Crystal	Case	Functional	Remark	Result
reaction Ru(cymene)(chd)* → Ru(cymene)* + chd* on Ru(0001)	chd: 1,3-cyclohexadiene, cymene: p-cymene	harmonic transition-state theory on rev-vdW-DF2	this method missed its lab check on barriers; the path may rise further; only an estimate, as no saddle converged	log10(k$_{1}$/s⁻¹), forward step, T = 200 °C 1.4; log10(k$_{1}$/s⁻¹), forward step, T = 300 °C 3.4; log10(k$_{1}$/s⁻¹), forward step, T = 400 °C 4.9; log10 of the reverse rate constant in s⁻¹ at 300 °C, per site at unit coverages -18.3; log₁₀ of the surface reaction probability per collision from the gas phase at 300 °C 0.0
elementary step Ti(CH$_{3}$)Cl$_{3}$* + H* → TiCl$_{3}$* + CH$_{4}$* on N/Ti-terminated TiN(100)	-	harmonic transition-state theory on r2SCAN+rVV10//rev-vdW-DF2	the same calculation in rev-vdW-DF2 missed its lab check on barriers	log10(k$_{f}$/s⁻¹) at 200 °C, per site at unit coverages 6.2; log10(k$_{f}$/s⁻¹) at 300 °C, per site at unit coverages 7.4; log10(k$_{f}$/s⁻¹) at 400 °C, per site at unit coverages 8.2; log10 of the reverse rate constant in s⁻¹ at 300 °C, per site at unit coverages 6.9
the reaction CH2C* → CHC* + H* on Al-terminated RuAl(100)	-	harmonic transition-state theory on r2SCAN+rVV10//rev-vdW-DF2	the same calculation in rev-vdW-DF2 missed its lab check on barriers	log10(k$_{1}$/s⁻¹), forward step, T = 200 °C 3.2; log10(k$_{1}$/s⁻¹), forward step, T = 300 °C 4.9; log10(k$_{1}$/s⁻¹), forward step, T = 400 °C 6.1; log10 of the reverse rate constant in s⁻¹ at 300 °C, per site at unit coverages 7.0
H transfer from adsorbed SiH$_{3}$OC(CH$_{3}$)(CHC(CH$_{3}$)(O)) to the Si-terminated PtSi(011) surface (lattice constants b < a < c) to give SiH$_{2}$OC(CH$_{3}$)(CHC(CH$_{3}$)(O))* and H*	-	harmonic transition-state theory on optB88-vdW//rev-vdW-DF2	the same calculation in rev-vdW-DF2 missed its lab check on barriers; a lower, chelated state may have been missed	log10(k$_{1}$/s⁻¹), forward step, T = 200 °C 6.8; log10(k$_{1}$/s⁻¹), forward step, T = 300 °C 7.7; log10(k$_{1}$/s⁻¹), forward step, T = 400 °C 8.3
the reaction Rh(cyclo[C(CHCH3)CHCHCHCH])(chd)* → Rh(chd)* + cyclo[C(CHCH3)CHCHCHCH]* on Rh(211)	chd: 1,3-cyclohexadiene	harmonic transition-state theory on r2SCAN+rVV10//rev-vdW-DF2	the same calculation in rev-vdW-DF2 missed its lab check on barriers; the slab's lower magnetic state isn't used	log10(k$_{1}$/s⁻¹), forward step, T = 200 °C 9.4; log10(k$_{1}$/s⁻¹), forward step, T = 300 °C 9.9; log10(k$_{1}$/s⁻¹), forward step, T = 400 °C 10.3; log10 of the reverse rate constant in s⁻¹ at 300 °C, per site at unit coverages 3.7
BH$_{2}$OH(a) → BHOH(a) + H(a) on the Mo(110) facet	-	harmonic transition-state theory on RPBE//rev-vdW-DF2	-	log10(k$_{1}$/s⁻¹), forward step, T = 200 °C 12.3; log10(k$_{1}$/s⁻¹), forward step, T = 300 °C 12.5; log10(k$_{1}$/s⁻¹), forward step, T = 400 °C 12.6; log10 of the reverse rate constant in s⁻¹ at 300 °C, per site at unit coverages 9.0; log₁₀ of the surface reaction probability per collision from the gas phase at 300 °C 0.0
the reaction CH3CO* → CH3C* + O* on Co(0001)	-	harmonic transition-state theory on rev-vdW-DF2	this method missed its lab check on barriers	log10(k$_{1}$/s⁻¹), forward step, T = 200 °C 6.2; log10(k$_{1}$/s⁻¹), forward step, T = 300 °C 7.3; log10(k$_{1}$/s⁻¹), forward step, T = 400 °C 8.1; log10 of the reverse rate constant in s⁻¹ at 300 °C, per site at unit coverages 0.4
SiH$_{3}$N(CH$_{3}$)$_{2}$(a) → SiH$_{2}$N(CH$_{3}$)$_{2}$(a) + H(a) step on the C49-TiSi$_{2}$(021) slab terminated by Si (bulk cell with a < c < b)	-	harmonic transition-state theory on optB88-vdW//rev-vdW-DF2	the same calculation in rev-vdW-DF2 missed its lab check on barriers; the surface itself rearranges	log10(k$_{1}$/s⁻¹), forward step, T = 200 °C 12.7; log10(k$_{1}$/s⁻¹), forward step, T = 300 °C 12.8; log10(k$_{1}$/s⁻¹), forward step, T = 400 °C 12.9; log10 of the reverse rate constant in s⁻¹ at 300 °C, per site at unit coverages 9.9; log₁₀ of the surface reaction probability per collision from the gas phase at 300 °C 0.0